Calculated properties

We ran CCSD(T)//ωB97X-D3(BJ) on the gas-phase dissociative electron attachment e⁻ + BI2 → BI⁻ + I (remark: not checked against measurements) and found that its thermochemical threshold energy at 0 K is 1.43 eV. We ran r2SCAN+rVV10 on Ga(NMe2)3 adsorbed on fluorinated bixbyite In2O3(111), with 10.1 F per nm² (associative (non-dissociative) adsorption at 0.56 nm⁻²) (remark: not checked against measurements; the gap nearly closes, so it's sensitive to the cell and method; one of several forms of this termination; counts from the monomer, though the vapour can be largely dimers; a bond of the surface opens) and found that its adsorption energy (negative if bound) is -3.54 eV.